Calculated properties

Formula & Space group & System & Functional & Remark & Result & expt. \\
\hline
tungsten & - & - & LAK & - & density of states N(E) averaged over approximately E$_{F}$ ± 0.4 eV 0.365 states/eV per atom & - \\
tetragonal CuNiZn$_{2}$ & P4/mmm, No. 123 & - & GGA-PBEsol & - & density of states N(E) averaged over approximately E$_{F}$ ± 0.4 eV 0.417 states/eV per atom; alloy formation enthalpy from the P4/mmm parent compounds CuZn and NiZn 5.961 meV per atom & - \\
NaCl-type indium phosphide & - & neutral In on the P site (In$_\text{P}$), 32-atom cell & GGA-PBEsol & - & density of states N(E) averaged over approximately E$_{F}$ ± 0.4 eV 0.382 states/eV per atom & - \\
hexagonal ordered Sb$_{0.5}$As$_{1.5}$In & P$\bar{6}$m2, No. 187 & neutral Sb vacancy (V$_\text{Sb}$), 24-atom cell & WC & - & density of states N(E) averaged over approximately E$_{F}$ ± 0.4 eV 0.470 states/eV per atom & - \\
rhombohedral Pt$_{3}$CuAl$_{4}$ & R3, No. 146 & - & r²SCAN & - & density of states N(E) averaged over approximately E$_{F}$ ± 0.4 eV 0.205 states/eV per atom & - \\
monoclinic HfTaNbN$_{3}$ & Cm, No. 8 & - & GGA-PBE & - & density of states N(E) averaged over approximately E$_{F}$ ± 0.4 eV 0.321 states/eV per atom & - \\
TiTaSi2 & P-6m2 & Hf substituting for Ta, 1 in 9 & r2SCAN+SOC & - & density of states N(E) averaged over approximately E$_{F}$ ± 0.4 eV 0.458 states/eV per atom & - \\
Hf5C2N3 & C2/m & W substituting for Hf (site 3 of 3), 10% W & GGA-PBE & - & density of states N(E) averaged over approximately E$_{F}$ ± 0.4 eV 0.237 states/eV per atom & - \\
orthorhombic ordered Hf$_{0.25}$Zr$_{0.5}$Ti$_{0.25}$N & Pmm2, No. 25 & neutral Zr vacancy (V$_\text{Zr}$) (site 2 of 2), 32-atom cell & r²SCAN & - & density of states N(E) averaged over approximately E$_{F}$ ± 0.4 eV 0.341 states/eV per atom & - \\
Hf4C3N & Pm-3m & Ti substituting for Hf (next to 6 C), 1 in 16 & GGA-PBE & - & density of states N(E) averaged over approximately E$_{F}$ ± 0.4 eV 0.198 states/eV per atom & - \\
rhombohedral cobalt aluminide & R$\bar{3}$m, No. 166 & - & optB88-vdW & - & density of states N(E) averaged over approximately E$_{F}$ ± 0.4 eV 0.944 states/eV per atom; spin polarisation near the Fermi level -20.56 %; maximum spin magnetic moment on a single atom 0.506 μ_B & - \\
orthorhombic PtSi & Pnma & Al substituting for Si, 6.25% Al & r²SCAN & - & density of states N(E) averaged over approximately E$_{F}$ ± 0.4 eV 0.219 states/eV per atom & - \\
tetragonal LiCu$_{3}$ & I4/mmm, No. 139 & neutral Cu vacancy (V$_\text{Cu}$) (site 2 of 2), 32-atom cell & r²SCAN & doubtful & density of states N(E) averaged over approximately E$_{F}$ ± 0.4 eV 0.306 states/eV per atom & - \\
hexagonal TaSiC$_{2}$ & P6$_{3}$mc, No. 186 & neutral interstitial Si (Si$_\text{i}$), 32-atom cell & revPBE & - & density of states N(E) averaged over approximately E$_{F}$ ± 0.4 eV 0.338 states/eV per atom & - \\
hexagonal Ta$_{3}$C$_{2}$Si & P6$_{3}$/mmc, No. 194 & B atom occupying a C lattice site (B$_\text{C}$), 25% B & rSCAN & - & density of states N(E) averaged over approximately E$_{F}$ ± 0.4 eV 0.359 states/eV per atom & - \\
hexagonal ZrMoS$_{4}$ & P$\bar{6}$m2, No. 187 & Nb atom occupying a Mo lattice site (Nb$_\text{Mo}$), 11.1% Nb & GGA-PBE & - & density of states N(E) averaged over approximately E$_{F}$ ± 0.4 eV 0.213 states/eV per atom & - \\
WTe2 & Pmn21 & Sb substituting for Te (site 4 of 4), 6.25% Sb & GGA-PBE & - & density of states N(E) averaged over approximately E$_{F}$ ± 0.4 eV 0.287 states/eV per atom & - \\
tetragonal LaNi$_{2}$P$_{2}$ & I4/mmm, No. 139 & S atom occupying a P lattice site (S$_\text{P}$), 25% S & GGA-PBEsol & - & density of states N(E) averaged over approximately E$_{F}$ ± 0.4 eV 0.663 states/eV per atom & - \\
tetragonal LiSb & P4/mmm, No. 123 & neutral H at an interstitial site (H$_\text{i}$), 32-atom cell & TPSS & doubtful & density of states N(E) averaged over approximately E$_{F}$ ± 0.4 eV 0.310 states/eV per atom & - \\
hexagonal Nb$_{3}$AlC$_{2}$ & P6$_{3}$/mmc, No. 194 & - & GGA-PBE & - & density of states N(E) averaged over approximately E$_{F}$ ± 0.4 eV 0.302 states/eV per atom & - \\
cubic ordered Hf$_{0.25}$Ti$_{0.75}$N & Pm$\bar{3}$m, No. 221 & neutral O at an interstitial site (O$_\text{i}$), 32-atom cell & r²SCAN & - & density of states N(E) averaged over approximately E$_{F}$ ± 0.4 eV 0.403 states/eV per atom & - \\
orthorhombic Hf$_{2}$Al$_{3}$ & Fdd2, No. 43 & neutral interstitial Al (Al$_\text{i}$), 30-atom cell & r²SCAN & - & density of states N(E) averaged over approximately E$_{F}$ ± 0.4 eV 0.393 states/eV per atom & - \\
cubic Laves phase NbCr$_{2}$ & - & - & GGA-PBE & doubtful & density of states N(E) averaged over approximately E$_{F}$ ± 0.4 eV 1.035 states/eV per atom & - \\
hexagonal Li$_{11}$Mg & P$\bar{6}$m2, No. 187 & - & GGA-PBEsol & - & density of states N(E) averaged over approximately E$_{F}$ ± 0.4 eV 0.452 states/eV per atom & - \\
orthorhombic PtPd$_{3}$Ni$_{2}$Si$_{3}$ & Amm2, No. 38 & - & GGA-PBEsol & - & density of states N(E) averaged over approximately E$_{F}$ ± 0.4 eV 0.225 states/eV per atom & - \\
rhombohedral ordered Hf$_{0.8}$Zr$_{0.2}$C & R$\bar{3}$m, No. 166 & B atom occupying a C lattice site (B$_\text{C}$) (site 1 of 3), 20% B & GGA-PBEsol & - & density of states N(E) averaged over approximately E$_{F}$ ± 0.4 eV 0.178 states/eV per atom & - \\
orthorhombic Fe$_{3}$Co$_{4}$Ni$_{5}$ & Pmmm, No. 47 & Ga atom occupying a Ni lattice site (Ga$_\text{Ni}$) (site 3 of 3), 20% Ga & LDA (VWN) & - & density of states N(E) averaged over approximately E$_{F}$ ± 0.4 eV 1.010 states/eV per atom; spin polarisation near the Fermi level -44.98 %; total spin magnetic moment of the cell 15.64 μ_B; maximum spin magnetic moment on a single atom 2.650 μ_B & - \\
NbSi2 & P3112 & - & GGA-PBEsol & - & density of states N(E) averaged over approximately E$_{F}$ ± 0.4 eV 0.327 states/eV per atom & - \\
MoGe2 & Pnma & Sb substituting for Ge (10-fold site), 12.5% Sb & GGA-PBEsol & - & density of states N(E) averaged over approximately E$_{F}$ ± 0.4 eV 0.227 states/eV per atom & - \\
orthorhombic Pd$_{4}$Pt$_{2}$Ge$_{3}$ & Amm2, No. 38 & - & LDA & - & density of states N(E) averaged over approximately E$_{F}$ ± 0.4 eV 0.240 states/eV per atom & - \\
rhombohedral bismuth manganite & R3c, No. 161 & - & AM05 & - & density of states N(E) averaged over approximately E$_{F}$ ± 0.4 eV 0.172 states/eV per atom; spin polarisation near the Fermi level 59.56 %; maximum spin magnetic moment on a single atom 3.628 μ_B & BiMnO3 (monoclinic perovskite, C2): ordered moment 3.2 μB (for Mn, 20 K, neutron powder diffraction) \\
tetragonal KIn$_{2}$Ga$_{2}$ & I4/mmm, No. 139 & neutral Ga on the In site (Ga$_\text{In}$), 25-atom cell & GGA-PBE & - & density of states N(E) averaged over approximately E$_{F}$ ± 0.4 eV 0.324 states/eV per atom & - \\